Calculated properties

When Rh4SnSb3 (Pm, #6) is calculated with r2SCAN meta-GGA, the calculated band gap is 0.00 eV.

We ran HSE06 hybrid DFT on ordered K0.5Na0.5Cl (R-3m, #166) and found that its calculated band gap is 6.54 eV.

When ZrTi4N6 (Cmcm, #63) is calculated with HSE06 hybrid DFT, the calculated band gap is 0.00 eV.

When CaPtAs2 (P2/m) is calculated with HSE06 hybrid DFT, the calculated band gap is 0.00 eV.

We ran HSE06 hybrid DFT on ZnMnCr4Te8 (F-43m, #216) and found that its calculated band gap is 0.34 eV.

When NaAg2ScBr6 (R3, #146) is calculated with HSE06 hybrid DFT, the calculated band gap is 3.57 eV.

We ran r2SCAN meta-GGA on Ca2RuAl3 (R-3m, #166) and found that its calculated band gap is 0.00 eV.

We ran HSE06 hybrid DFT on Na2AgP2O7 (C2/c, #15) and found that its calculated band gap is 2.34 eV.